Calculated properties

According to r²SCAN+rVV10, SiH2(NEt2)2 adsorbed on hydroxylated monoclinic HfO2(-111), with 2.3 terminal OH and 2.3 bridging OH per nm² (coverage 0.57 × 10¹⁴ cm⁻², molecular state) has a shortest bond from adsorbate N to surface Hf of 2.33 Å, a shortest bond from adsorbate Si to surface O of 1.72 Å, a largest change in Si-N bond length on adsorption of 0.266 Å, a largest change in C-N bond length on adsorption of 0.032 Å and a largest change in Si-H bond length on adsorption of -0.020 Å.